formula & symmetry & case & functional & result \\
\hline
C2 O1 Ti3 & C2/m, No. 12 & - & TM & electronic density of states near the Fermi level (within about 0.4 eV) 0.341 states/eV per atom \\
cadmium germanium diarsenide (CdGeAs2) & Ama2, No. 40 & - & DFT (r2SCAN) & electronic density of states near the Fermi level (within about 0.4 eV) 0.173 states/eV per atom \\
iridium(IV) selenide (IrSe2) & Pa-3, No. 205 & - & DFT-LDA & electronic density of states near the Fermi level (within about 0.4 eV) 0.708 states/eV per atom; arithmetic mean of the Voigt and Reuss shear moduli 70.74 GPa; VRH-averaged elastic modulus E 184.7 GPa; elastic stiffness constant C11 268.7 GPa; elastic stiffness constant C12 102.5 GPa; elastic stiffness constant C44 63.51 GPa \\
MnGa2Al6 & P-62m & P-62m order with 0% unlike pairs & HISS & electronic density of states near the Fermi level (within about 0.4 eV) 0.242 states/eV per atom \\